Calculated properties

According to HSE06, cubic antiperovskite Ca₃NSb (ε_[001] = +1.6%, uniaxial) has a calculated energy gap of 1.1 eV. According to LDA (VWN), rocksalt yttrium monosulphide [Fm3̄m, No. 225] (ε_biax = -1.6% in the (001) plane) has a calculated energy gap of 0.0 eV. Experimentally, unstrained YS (Fm-3m) has a band gap of 0 eV (a metal, no gap). According to GW (G0W0 from PBE), zincblende boron monophosphide [F4̄3m, No. 216] (at 8 GPa) has a calculated energy gap of 1.9 eV. Experiment gives BP (F-43m) at ambient pressure a band gap of 2.0 eV (298 K). According to revPBE, TaTiC₂ [P4/mmm, No. 123] has a calculated energy gap of 0.0 eV.